1. MgZrN2 (I41/amd), (101) surface, 12.0 Å film: TM (remark: doubtful: it includes the strain energy of another functional's geometry) surface energy 1.77 J/m²
2. (11-20) ZnSrLiF₆ surface (P312), 5.1 Å thick film: r2SCAN surface energy 0.43 J/m²